| Formula | Symmetry | Functional | Remark | Result |
|---|---|---|---|---|
| Si4C3Ge | I-42m | PBEsol | without LO-TO splitting | maximum zone-center phonon frequency (no LO-TO splitting) 736 cm-1 |
| Ba2Mn3As2O2 | I-4m2 | HSE06 | - | volume 20.2 Å^3/atom |